rev-vdW-DF2 run on reaction Zr(cyclo[CCHCHCHCH])Cl3* → ZrCl3* + cyclo[CCHCHCHCH]* on Si-terminated ZrSi2(021) (axes c < a < b) (remark: close to its periodic image, so may depend on the cell's size; DFT didn't follow the whole path) finished: Zr-C distance in the transition state (breaking bond) = 3.29 Å, magnitude of the transition state's imaginary frequency (rigid slab) = 26 cm-1, net Bader charge on the adsorbate in the transition state = -0.98 e, zero-point correction to the forward barrier = 0.00 eV